First-principles data

Within r2SCAN meta-GGA, CdAg (Pmma, orthorhombic) is found to have a net magnetic moment of 0.00 μB/atom. Within GGA-PBE, CrCo2S6 (Pnnm, orthorhombic) is found to have a net magnetic moment of 0.00 μB/atom. Within r2SCAN meta-GGA, GaAuNiNb5 (Fmmm, orthorhombic) is found to have a net magnetic moment of 0.00 μB/atom. Within r2SCAN meta-GGA, SnFeS3 (Cc, monoclinic) is found to have a net magnetic moment of 0.00 μB/atom. Within r2SCAN+rVV10, AgBi6S9 (C2/m) is found to have a net magnetic moment of 0.00 μB/atom. TlPO3 (P-42_1c, tetragonal) was studied in r2SCAN+rVV10, where its net magnetic moment equals 0.00 μB/atom. CrCsCl3 (Pm-3m, cubic) was studied in r2SCAN+rVV10, where its net magnetic moment equals 0.80 μB/atom. Within HSEsol, Be3CuNa2As3 (Imm2, orthorhombic) is found to have a net magnetic moment of 0.00 μB/atom. Mn7Cl8 (R3m, rhombohedral) was studied in r2SCAN+rVV10 (remark: the magnetic order is undecided), where its net magnetic moment equals 0.20 μB/atom. Lu2CoRhO6 (P21/c) was studied in HSE06 hybrid DFT, where its net magnetic moment equals 0.00 μB/atom. WHgO4 (C2/c, monoclinic) was studied in r2SCAN+rVV10, where its net magnetic moment equals 0.00 μB/atom. Within r2SCAN meta-GGA, Zn3Cu2F12 (R-3, rhombohedral) is found to have a net magnetic moment of 0.00 μB/atom. Na2N3I (P2_1/c, monoclinic) was studied in r2SCAN+rVV10, where its net magnetic moment equals 0.00 μB/atom. CoMg3O4 (Pm-3m, cubic) was studied in PBE+U, where its net magnetic moment equals 0.00 μB/atom. Si2O5H2 (Cmc2_1, orthorhombic) was studied in r2SCAN+rVV10, where its net magnetic moment equals 0.00 μB/atom. LiTa2O5(OH) (P1) was studied in r2SCAN+rVV10, where its net magnetic moment equals 0.00 μB/atom.